Calculated properties

adsorbate-free hexagonal La2O3(0001), surface O atom (bonded to 3 La, and to Hf of the adsorbate; 0.5 Å above the adsorbate-free surface's top heavy atom) beside intact adsorbed HfCp(NMe2)3, adsorbed at a surface density of 0.83 × 10¹⁴ per cm²
functional: r²SCAN ΔSCF on r²SCAN+rVV10 geometries
remark: its lab check passed, but had no case like this; the substrate's O line converged slowly
initial-state component of the O 1s binding energy shift with respect to the substrate line: 0.56 eV

(101) face of alpha-cristobalite SiO2 carrying 4.9 hydroxyls per square nanometre as single silanols, O atom (in C5H14OSbSeSi; bonded to C and Sb; accepting an H bond from O) of the adsorbed product of the step O-Sb(OEt)2* + Se(SiMe3)2 → O-Sb(OEt)(Se(SiMe3))* + SiMe3(OEt) (earlier: Sb(OEt)3 binds at O-H and loses OEt as EtOH), adsorbed at a surface density of 0.61 × 10¹⁴ per cm²
functional: r²SCAN ΔSCF on r²SCAN+rVV10 geometries
remark: its lab check passed, but had no case like this; the product may have lower forms
initial-state component of the O 1s binding energy shift with respect to the substrate line: 0.02 eV

fluorinated monoclinic HfO2(001), with 7.6 bridging F per nm², surface O atom (bonded to 2 Hf, and to O of the adsorbate; level with the adsorbate-free surface's top heavy atom) beside adsorbed atomic O, coverage 0.95 per nm²
functional: r²SCAN ΔSCF on r²SCAN+rVV10 geometries
remark: its lab check passed, but had no case like this; one of several forms of this termination; the surface is metastable, as it has a lower form
initial-state component of the O 1s binding energy shift with respect to the substrate line: 1.42 eV

Si(001)–SiO2 interface, added O atom (bonded to 2 Si at 1.64 to 1.65 Å with an angle of 136°; 0.7 Å into the Si from the interface) at a Si dangling bond (backed by three Si, a model of the Pb1 centre) with added O (charge 0; spin moment 1 μB; 0.6 Å into the Si from the interface) in a stack
functional: PBEsol ΔSCF on HSE06 geometries
remark: atoms' shifts narrowly missed their lab check; one small model of the interface; the defect has rebonded away from its first site; includes this model's interface dipole
initial-state contribution to the O 1s core-level shift relative to the mean line position inside defect-free amorphous SiO2: 0.03 eV
core-hole relaxation contribution to the O 1s chemical shift vs. the defect-free a-SiO2 interior average: -1.61 eV

bare α-Al2O3(0001), O atom (in Cl2OW; bonded to W) of reacted WOCl4 (split into Cl2OW (on Al and O) and 2 × Cl (on Al)), coverage 0.73 per nm²
functional: r²SCAN ΔSCF on r²SCAN+rVV10 geometries
remark: its lab check passed, but had no case like this; other products may be lower
initial-state component of the O 1s binding energy shift with respect to the substrate line: 2.29 eV